{"compound": "Sr4Ga3Ge", "space_group": "Pmm2, no. 25", "system": "neutral O at an interstitial site, 32-atom cell, μi = μi(pure element)", "method": "SevenNet-l3i5 (machine-learned potential)", "defect formation energy [eV]": -4.14}
{"compound": "MnFeRh4Al2", "space_group": "P4/mmm, no. 123", "system": "Ag atom occupying a Rh lattice site, 1 out of 16", "method": "r2SCAN meta-GGA", "energy of substitution [eV]": 2.17}
{"compound": "K2HfH2F4", "space_group": "Amm2, no. 38", "method": "r2SCAN meta-GGA", "Hill shear modulus [GPa]": 32.29, "modulus of elasticity (Hill average) [GPa]": 81.70, "Poisson's ratio (Hill)": 0.265, "polycrystalline longitudinal sound velocity [km/s]": 4.591, "transverse sound velocity vt of the polycrystalline aggregate [km/s]": 2.596, "elastic-constant Debye temperature TD [K]": 366.6}
{"compound": "FeCo2", "space_group": "P4/mmm, no. 123", "system": "neutral vacancy on the Co sublattice (next to 8 Fe), 24-atom supercell", "method": "DFT (PBEsol)", "average DOS within approximately ±0.4 eV of the Fermi level [states/eV per atom]": 1.036, "spin polarization near EF [%]": -67.78, "cell spin magnetic moment [μB]": 47.41, "largest local magnetic moment (spin contribution) [μB]": 2.737}
{"compound": "Ge6Si5C", "space_group": "Pm, no. 6", "system": "neutral antisite Si on the Ge sublattice (site 5 of 6), 72-atom cell, μi = μi(pure element)", "method": "DFT-LDA", "remark": "doubtful: it includes the strain energy of another functional's geometry", "defect formation energy [eV]": -0.06}
{"compound": "Mg3SeTe2", "space_group": "Cc, no. 9", "system": "(010) facet, 13.3 Å thick film", "method": "r2SCAN meta-GGA", "electron affinity [eV]": 3.01}
{"compound": "B4P3Sb", "space_group": "Amm2", "system": "neutral Sb interstitial, 64-atom cell, from the pure elements", "method": "SevenNet-l3i5+D3(BJ) (machine-learned potential)", "remark": "doubtful: a label or description may not fit the structure that was computed", "defect formation energy [eV]": 5.84}
{"compound": "Co2PtNiAl4", "space_group": "R-3m, no. 166", "system": "neutral antisite Al on the Pt sublattice, 32-atom supercell", "method": "r2SCAN+rVV10", "average DOS within approximately ±0.4 eV of the Fermi level [states/eV per atom]": 0.257, "spin polarization near EF [%]": 8.43, "largest local magnetic moment (spin contribution) [μB]": 1.239}
{"compound": "YSc4Ni5", "space_group": "P4/mmm, no. 123", "method": "SOGGA", "average DOS within approximately ±0.4 eV of the Fermi level [states/eV per atom]": 0.700}
{"compound": "HfZrS6", "space_group": "Pm, no. 6", "method": "rev-vdW-DF2", "bulk modulus B0 [GPa]": 43}
{"compound": "La2NTe", "space_group": "P4/nmm", "system": "(100) surface, 9.4 Å film", "method": "r2SCAN+D3(BJ)", "remark": "doubtful: it includes the strain energy of another functional's geometry", "surface formation energy [J/m^2]": 0.84}
{"compound": "L12 VRh3", "system": "Sn atom occupying a Rh lattice site, 1 out of 24", "method": "MACE-MPA-0 (machine-learned potential)", "energy of substitution [eV]": 0.29}
{"compound": "Sc3Rh4Zn", "space_group": "R-3m", "system": "Hf substituting for Sc (14-fold site), 1 in 12", "method": "r2SCAN+D3(BJ)-ATM", "energy of substitution [eV]": -0.08}
{"compound": "NiAs-type NiTe", "method": "DFT-LDA", "average DOS within approximately ±0.4 eV of the Fermi level [states/eV per atom]": 0.620}
{"compound": "Sc2VRh5B2", "space_group": "P4/mbm, no. 127", "system": "Zr atom occupying a vanadium lattice site, 1 out of 4", "method": "r2SCAN meta-GGA", "remark": "doubtful", "energy of substitution [eV]": -0.75}
{"compound": "BaRhPt2Ga4", "space_group": "R-3m, no. 166", "system": "(10-10) facet, 3.7 Å thick film", "method": "MACE-MPA-0 (machine-learned potential)", "surface formation energy [J/m^2]": 0.89}
{"compound": "Y6Rh5Ga", "space_group": "C2/m", "system": "neutral Ga-on-Rh antisite (site 3 of 3), 24-atom cell", "method": "HSE06 hybrid DFT", "average DOS within approximately ±0.4 eV of the Fermi level [states/eV per atom]": 0.438}
{"compound": "UCu2Ge2", "space_group": "I4/mmm, no. 139", "system": "(100) facet, 7.9 Å thick film", "method": "optB86b-vdW", "remark": "doubtful: it includes the strain energy of another functional's geometry", "surface formation energy [J/m^2]": 1.94}
{"compound": "Cu2TiTe3", "space_group": "P21/m, no. 11", "system": "freestanding sheet, 2-layer-thick film", "method": "rVV10", "vacuum work function [eV]": 4.51}
{"compound": "La8Bi4SbTe3", "space_group": "R-3m, no. 166", "system": "neutral vacancy on the Te sublattice, 32-atom cell, μi = μi(pure element)", "method": "HSE06 hybrid DFT", "remark": "doubtful: it includes the strain energy of another functional's geometry", "defect formation energy [eV]": 4.47}
{"compound": "Ti5TaSb2", "space_group": "P-4m2, no. 115", "system": "neutral antisite Ta on the Ti sublattice (site 1 of 2), 32-atom supercell", "method": "mBEEF", "average DOS within approximately ±0.4 eV of the Fermi level [states/eV per atom]": 1.291}
{"compound": "AuCu5Sn4", "space_group": "P1, no. 1", "method": "DFT (PBEsol)", "average DOS within approximately ±0.4 eV of the Fermi level [states/eV per atom]": 0.313}
{"compound": "B11 TiAu", "system": "(100) facet, 6.6 Å thick film", "method": "r2SCAN meta-GGA", "vacuum work function [eV]": 3.77}
{"compound": "CoNi5Cu10", "space_group": "Cmmm, no. 65", "method": "EAM (force field)", "transverse sound velocity vt of the polycrystalline aggregate [km/s]": 2.732, "elastic-constant Debye temperature TD [K]": 401.7}